Computed values

Crystal	Space group	Theory	Remark	Result
Al2VO4	I-42d	HSE	-	highest magnetic moment on any atom 2.10 Bohr magnetons; saturation magnetisation μ_0M_s 0.00 T; energy advantage of parallel spin alignment over the best alternative arrangement -328 meV per magnetic atom
Ti3Cr2MnGe3	Amm2	r²SCAN	-	highest magnetic moment on any atom 3.15 Bohr magnetons; saturation magnetisation μ_0M_s 0.50 T; spin polarization ratio at the Fermi energy (absolute value) 36 %; energy advantage of parallel spin alignment over the best alternative arrangement 143 meV per magnetic atom
VCr2As3	P63/mcm	r²SCAN	-	highest magnetic moment on any atom 2.76 Bohr magnetons; saturation magnetisation μ_0M_s 0.00 T; spin polarization ratio at the Fermi energy (absolute value) 0.00 %; energy advantage of parallel spin alignment over the best alternative arrangement -36 meV per magnetic atom
CuNi2PtO5	P2/m	r²SCAN+U	-	highest magnetic moment on any atom 1.66 Bohr magnetons; saturation magnetisation μ_0M_s 0.06 T; energy advantage of parallel spin alignment over the best alternative arrangement -96 meV per magnetic atom
PtAu2ZrO5	Pmn21	r²SCAN	-	highest magnetic moment on any atom 0.13 Bohr magnetons; saturation magnetisation μ_0M_s 0.01 T; spin polarization ratio at the Fermi energy (absolute value) 47 %; energy advantage of parallel spin alignment over the best alternative arrangement 22 meV per magnetic atom
BaMoO3	P63/mmc	r²SCAN	the magnetic order is undecided	highest magnetic moment on any atom 0.58 Bohr magnetons; saturation magnetisation μ_0M_s 0.00 T
tulameenite (FePt2Cu)	-	r²SCAN	-	highest magnetic moment on any atom 3.50 Bohr magnetons; saturation magnetisation μ_0M_s 0.00 T; spin polarization ratio at the Fermi energy (absolute value) 0.00 %; energy advantage of parallel spin alignment over the best alternative arrangement -142 meV per magnetic atom
TcMnOs6	P-6m2	r²SCAN	-	highest magnetic moment on any atom 2.46 Bohr magnetons; saturation magnetisation μ_0M_s 0.10 T; spin polarization ratio at the Fermi energy (absolute value) 29 %; energy advantage of parallel spin alignment over the best alternative arrangement 36 meV per magnetic atom